DFT results

L12 LaPd3 (space group Pm-3m), (111) surface, 4.8 Å film | GGA-PBEsol | electronic DOS in a window of about ±0.2 eV centered on the Fermi energy: 0.334 states/eV per atom
HfMnGe (space group P-62m), (10-10) surface, 22.6 Å film | r²SCAN | electronic DOS in a window of about ±0.2 eV centered on the Fermi energy: 0.447 states/eV per atom | spin polarisation of the electronic states near the Fermi level: 17.99 % | largest local spin magnetic moment μ_spin: 3.363 Bohr magnetons
(001)-oriented ZrSi2-type HfSi2 surface, 5.5 Å thick film | GGA-PBEsol | electronic DOS in a window of about ±0.2 eV centered on the Fermi energy: 0.447 states/eV per atom
(110)-oriented Li2PdGa surface (space group F-43m), 6.4 Å thick film | GGA-PBE | electronic DOS in a window of about ±0.2 eV centered on the Fermi energy: 0.498 states/eV per atom
bcc Fe (space group Im-3m), (110) surface, 8.0 Å film | PW91 | electronic DOS in a window of about ±0.2 eV centered on the Fermi energy: 1.232 states/eV per atom | spin polarisation of the electronic states near the Fermi level: 13.19 % | largest local spin magnetic moment μ_spin: 2.466 Bohr magnetons
W2Mo3 (space group Fmmm) | GGA-PBEsol | electronic DOS in a window of about ±0.2 eV centered on the Fermi energy: 0.543 states/eV per atom
(100)-oriented GaAl surface (space group Aem2), 4.6 Å thick film | GGA-PBEsol | electronic DOS in a window of about ±0.2 eV centered on the Fermi energy: 0.493 states/eV per atom
Na2Zn (space group I4/mcm) | PBE+D3(BJ) | electronic DOS in a window of about ±0.2 eV centered on the Fermi energy: 0.430 states/eV per atom
(010)-oriented TaWO4 surface (space group Cmmm), 10.7 Å thick film | GGA-PBE | electronic DOS in a window of about ±0.2 eV centered on the Fermi energy: 0.440 states/eV per atom
(110)-oriented RuPdZnPb surface (space group P4mm), 11.4 Å thick film | rev-vdW-DF2 | electronic DOS in a window of about ±0.2 eV centered on the Fermi energy: 0.587 states/eV per atom
(100)-oriented PdSe2 surface (space group Pa-3), 12.4 Å thick film | DFT-LDA | electronic DOS in a window of about ±0.2 eV centered on the Fermi energy: 0.462 states/eV per atom
Sn, (100) thin film, about 9 Å thick, with germanium in place of the outermost tin | GGA-PBE | electronic DOS in a window of about ±0.2 eV centered on the Fermi energy: 0.540 states/eV per atom
Au, (111) film, about 9 Å thick, with Fe for the outermost Au | GGA-PBEsol (remark: doubtful) | electronic DOS in a window of about ±0.2 eV centered on the Fermi energy: 0.707 states/eV per atom
TaMoN (space group P4/nmm), (100) surface, 6.2 Å film | GGA-PBE | electronic DOS in a window of about ±0.2 eV centered on the Fermi energy: 0.716 states/eV per atom
(10-10)-oriented VMoN2 surface (space group P-3m1), 7.2 Å thick film | DFT-LDA | electronic DOS in a window of about ±0.2 eV centered on the Fermi energy: 0.653 states/eV per atom
(100)-oriented PdNi2 surface (space group Immm), 6.6 Å thick film | GGA-PBE | electronic DOS in a window of about ±0.2 eV centered on the Fermi energy: 1.842 states/eV per atom | spin polarisation of the electronic states near the Fermi level: -76.79 % | largest local spin magnetic moment μ_spin: 0.819 Bohr magnetons
(001)-oriented orthorhombic PdSn surface, 12.6 Å thick film | rev-vdW-DF2 | electronic DOS in a window of about ±0.2 eV centered on the Fermi energy: 0.491 states/eV per atom
Sn3S2Se3Te (space group Cm), 2D sheet, 2-layer | DFT-LDA | electronic DOS in a window of about ±0.2 eV centered on the Fermi energy: 0.119 states/eV per atom
AuMg, (110) thin film, about 9 Å thick, with copper in place of the outermost gold | GGA-PBEsol | electronic DOS in a window of about ±0.2 eV centered on the Fermi energy: 0.401 states/eV per atom
Li3Ga2 (space group R-3m), (0001) surface, 4.6 Å film | WC | electronic DOS in a window of about ±0.2 eV centered on the Fermi energy: 0.548 states/eV per atom
(10-10)-oriented MoRe surface (space group R-3m), 6.4 Å thick film | GGA-PBE | electronic DOS in a window of about ±0.2 eV centered on the Fermi energy: 1.145 states/eV per atom
TiW4 (space group C2/m) | GGA-PBEsol | electronic DOS in a window of about ±0.2 eV centered on the Fermi energy: 0.615 states/eV per atom
WMoSi4, (010) thin film, ~8 Å thick ({001} of the parent tetragonal lattice), outermost Si replaced by Al | RPBE (remark: doubtful) | electronic DOS in a window of about ±0.2 eV centered on the Fermi energy: 0.718 states/eV per atom
Ru2N (space group R-3m) | WC | electronic DOS in a window of about ±0.2 eV centered on the Fermi energy: 1.002 states/eV per atom | Fermi velocity averaged over the Fermi surface: 4.627 10⁵ m/s